1. Al$_5$C$_3$N in P6$_3$/mmc, no. 194, spin polarisation off: r²SCAN crystallographic density D$_x$ 3.09 g/cc, E$_{coh}$ 5.56 eV/atom [measured: Al5C3N (P63mc): density 3.039 g/cm³ (X-ray density, X-ray diffraction)]
2. Ca$_4$CdSe$_5$(11-20) in R3m, no. 160: r²SCAN surface formation energy 0.45 J m⁻²
3. K$_2$PdAs$_2$ in Cmcm, no. 63: r²SCAN compression modulus 23 GPa
4. Sr$_4$Se$_3$ in Pm-3m, no. 221: r²SCAN computed energy gap 0.19 eV
5. Zr3HgO in Cmcm, (001) surface: r2SCAN+rVV10 surface formation energy 1.98 J m⁻²
6. Zr$_2$PtSi$_2$ in Immm, no. 71: r²SCAN ratio of the second-largest to the largest principal plasma energy 0.87, solar absorption efficiency of a flat surface 48 %, visible light transmittance of a film 10 nm thick 27 %, −ε$_1$/ε$_2$ at 633 nm 0.00, R at 633 nm 49 %, absolute reflectance anisotropy between polarizations at 633 nm 13 points
7. SrFe(PO4)F2 in P21/c: r2SCAN+U crystallographic density D$_x$ 4.19 g/cc, energy relative to competing phases -15 meV atom⁻¹
8. tavorite V(PO$_4$)F, temperature: 300, mass of: V, mass: 200.0: Boltzmann equation in the hybrid HSE06, with V's mass set to 200 average phonon linewidth-to-frequency ratio at 300 K from the HSE06 Boltzmann transport equation with the mass of one element altered 1.62 %, κ$_C$/(κ$_P$ + κ$_C$) at T = 300 K (phonon BTE, HSE06, mass substitution on one element) 3.61 %, Γ$_{4ph}$/Γ$_{total}$ of heat-carrying modes (300 K, BTE, HSE06, modified mass for one element) 7.7 %, MFP above which phonons carry half of the heat at 300 K (HSE06 Boltzmann transport, mass of one element altered) 38.4 nm